Computed values

PBEsol run on Zr2FeN (P63/mmc, no. 194) finished: second-order elastic constant C11 = 300.5 GPa, second-order elastic constant C12 = 110.9 GPa, second-order elastic constant C13 = 101.3 GPa, second-order elastic constant C33 = 314.9 GPa, second-order elastic constant C44 = 57.72 GPa, polycrystalline Poisson's ratio ν (Hill average) = 0.299